DFT results

CHGNet 0.3.0+D3(BJ) (machine-learned potential) run on ZrSe2 [P-3m1] finished: volume per atom = 25.1 Å3/atom
PET-OMAD-S (machine-learned potential) run on InGaAs2 [Pm] finished: volume per atom = 25.4 Å3/atom
PET-OMat-S (machine-learned potential) run on Co3NiSi8 [Pm-3m] finished: volume per atom = 12.8 Å3/atom
PBEsol run on MoRu [P4/mmm] finished: volume per atom = 14.3 Å3/atom